Simulation summary

Compound  Space group  System  Functional  Remark  Result
Ti2TaW6  C2/m, No. 12  -  PET-OMat-S (machine-learned potential)  -  ΔEf -0.07 eV atom⁻¹
C6H9BF3NO  P21/c, No. 14  -  r2SCAN+D4  -  calculated minimum direct band gap 4.123 eV
WTe2  P-6m2, No. 187  (0001) plane strained biaxially by -1.5%, remaining dimensions unchanged  GLLB-SC  -  electron effective mass 0.45 mₑ
W2RuCu  P4/mmm, No. 123  -  r2SCAN-L  -  average volume per atom 14.4 Å³/atom
TaRhCu4  F-43m, No. 216  -  optB86b-vdW  -  average volume per atom 12.7 Å³/atom
MgCuZn2O4  I-42m, No. 121  -  TM  -  calculated bandgap energy 0.00 eV
Nb6GaSn  Pm-3, No. 200  using the Nb6GaGe cell parameters  HSE  -  calculated bandgap energy 0.00 eV
AgCd2AlS4  I-42m, No. 121  -  PET-MAD-S 1.6+D3(BJ) (machine-learned potential)  -  Voigt–Reuss–Hill shear modulus 17.74 GPa; Hill Young's modulus EH 48.80 GPa; elastic constant C11 82.36 GPa; elastic constant C12 58.36 GPa; elastic constant C13 58.36 GPa; elastic constant C33 72.81 GPa
KMg4PAs2  P4/mmm, No. 123  at a pressure of 4 GPa  RS-DDH  -  calculated bandgap energy 1.60 eV
PbMg2Cl6  P-31m  +3.38% shear strain between [1-100] and [11-20]  HSE  -  calculated bandgap energy 5.22 eV
B2 WMo  Pm-3m  +1% biaxial strain in the (001) plane  SevenNet-0 (machine-learned potential)  -  average volume per atom 16.2 Å³/atom
BaSrAu2S2F2  P4mm, No. 99  -  r²SCAN  -  average volume per atom 19.8 Å³/atom
Mo6Co7  R-3m, No. 166  -  PBEsol+DMFT  -  largest lasting magnetic moment of any d shell in the paramagnetic regime 0.483 Bohr magnetons; max. instantaneous d moment 1.781 Bohr magnetons; mass enhancement m*/m 1.390
CrFe5Cu2  I4/mmm, No. 139  -  PBEsol+DMFT  -  largest lasting magnetic moment of any d shell in the paramagnetic regime 1.935 Bohr magnetons; max. instantaneous d moment 2.589 Bohr magnetons; mass enhancement m*/m 4.412
CsRbIrCl4Br2  I-4m2, No. 119  +3.6% (001) biaxial strain  MACE-MPA-0 (machine-learned potential)  -  average volume per atom 34.4 Å³/atom
Sn2HfO4  P42/mbc  -  GGA-PBEsol  -  mh* (harmonic average over directions) 1.200 mₑ; Voigt–Reuss–Hill shear modulus 15.26 GPa; Hill Young's modulus EH 42.15 GPa; elastic constant C11 63.90 GPa; elastic constant C12 63.21 GPa
Nb2BiS6  C2/m, No. 12  -0.5% (001) biaxial strain  r²SCAN  -  calculated bandgap energy 0.00 eV
RhBiS  P213, No. 198  at a pressure of 3 GPa  mBJ  -  mh* (harmonic average over directions) 0.391 mₑ
CsAgAu2Se2  P-1, No. 2  -  SevenNet-l3i5 (machine-learned potential)  -  average volume per atom 35.2 Å³/atom
Cd6Mg2Se5Te3  P3m1, No. 156  -  GAM  -  average volume per atom 33.2 Å³/atom
C6H8O4  P-1  -  MN12-SX  -  calculated bandgap energy 4.87 eV
C4H4Cl2HgN2O  P21/c, No. 14  at a pressure of 6 GPa  rVV10  doubtful: two programs disagree under rVV10  electron effective mass 1.39 mₑ
SnPb2Si13  P-42m, No. 111  -1.2% (001) biaxial strain  GFN1-xTB (tight binding)  -  ΔE vs. the undeformed cell 2.250 meV/atom; average in-plane stress (tensile positive) -1.213 GPa
TiNi6Sb  P4/mmm, No. 123  -  GGA-PBEsol  without LO-TO splitting  ω_max(Γ) 289 cm-1